Calculated properties

## low-density amorphous InGaZnO4 (5.24 g/cm³), O atom (bonded to 1 In, 1 Ga and 2 Zn; 3.08 Å from the defect) at interstitial H (charge +1; as a hydroxyl; nearest metals Ga at 2.5 Å, Zn at 2.7 Å, In at 2.9 Å, Ga at 3.0 Å and In at 3.0 Å)
LAK on r2SCAN geometries results
remark: such values missed their lab check; a learned potential made the glass; the sign means little, as η is near 1
¹⁷O C_Q: -1.69 MHz